{"compound": "AlV2C", "space_group": "P63/mmc", "system": "Mₙ₊₁AXₙ structure, (10-10) plane sheared along [-12-10], remaining stresses relaxed to zero", "method": "r2SCAN", "strain energy at 21% shear strain [meV per atom]": 198.4, "strain energy at 24.5% shear strain [meV per atom]": 260.9, "strain energy at 26.2% shear strain [meV per atom]": 292.7, "strain energy at 28% shear strain [meV per atom]": 323.6}
{"compound": "the reaction cyclo[C(CH3)(SiI)CHCHCHCH]* → (MeCp)* + SiI* on Si-terminated HfSi(210) (axes b < c < a)", "method": "rev-vdW-DF2", "remark": "this method missed its lab check", "reaction barrier measured from the adsorbed reactant [eV]": 0.57}